DFT results

compound	space group	case	functional	remark	surface energy [J/m2]
tetragonal MgZr3Ti2 (110)	P4/mmm	t_film = 8.5 Å	HSE06	doubtful: it includes the strain energy of another functional's geometry	1.61
tetragonal V5Si3 (101)	-	t_film = 10.4 Å	PET-OMAD-S (machine-learned potential)	-	2.55
tetragonal LaScTiIr2 (100)	I-4m2	t_film = 8.5 Å	PBEsol	-	1.46
monoclinic Fe5Ni (010)	C2/m	t_film = 14.6 Å	MACE-MPA-0 (machine-learned potential)	not the ground state	2.36
monoclinic IrBiSb (100)	P21/c	t_film = 12.2 Å	r²SCAN+SOC	doubtful: it includes the strain energy of another functional's geometry	0.82
tetragonal WPtAu (100)	P4/nmm	t_film = 9.7 Å	PET-OMat-S (machine-learned potential)	-	1.93
monoclinic Sr2Zr3O8 (110)	C2/m	t_film = 11.2 Å	r2SCAN	-	1.06
Na2Li2PbSb2	R-3m	(0001) surface, 8.4 Å film	HSE06	-	0.21
Cd2P3I	C2/c	(010) surface, 13.9 Å film	HSEsol	doubtful: it includes the strain energy of another functional's geometry	0.84
tetragonal Rh4InSn6 (001)	I-42m	t_film = 4.8 Å	r²SCAN+SOC	-	1.09
TiNbC2	P4/mmm	(110) surface, 8.8 Å film	optB88-vdW	doubtful: it includes the strain energy of another functional's geometry	1.70
orthorhombic Pb2SeTe (010)	Pmn21	t_film = 12.6 Å	LDA	doubtful: it includes the strain energy of another functional's geometry	0.27
tetragonal Pd5Au2Te (100)	I4/mmm	t_film = 4.1 Å	PBEsol	-	1.36
monoclinic BaV2O6 (010)	C2/m	t_film = 7.5 Å	PBEsol	-	0.27
hexagonal Fe3Al2Si (10-10)	P63/mmc	t_film = 12.4 Å	r²SCAN+rVV10	doubtful: it includes the strain energy of another functional's geometry	2.17
monoclinic Ba2Sr6Ca (100)	C2/m	t_film = 18.7 Å	HSE06	doubtful: it includes the strain energy of another functional's geometry	0.39
CdHgTe2	Pnma	(001) surface, 6.0 Å film	r2SCAN	doubtful: it includes the strain energy of another functional's geometry	0.32
orthorhombic HfO2 (001)	Pbcn	t_film = 10.4 Å	r²SCAN+D3(BJ)	-	1.94
rhombohedral RhPtCu2 (11-20)	R3m	t_film = 8.0 Å	HSE06	doubtful: it includes the strain energy of another functional's geometry	1.94
tetragonal YRhAu2 (100)	I4/mmm	t_film = 8.0 Å	PBEsol	-	1.75
monoclinic Au4Cu2Zn3 (010)	C2/m	t_film = 7.6 Å	vdW-DF3-opt1	doubtful: it includes the strain energy of another functional's geometry	1.40
pyrite-type SiN2 (001)	-	t_film = 6.7 Å	PET-OMat-S (machine-learned potential)	-	2.07
rhombohedral Mg3La2Zn3 (11-20)	R3m	t_film = 12.5 Å	r2SCAN	-	0.95
monoclinic CuHgInTe3 (010)	Cm	t_film = 6.7 Å	PBEsol	-	0.31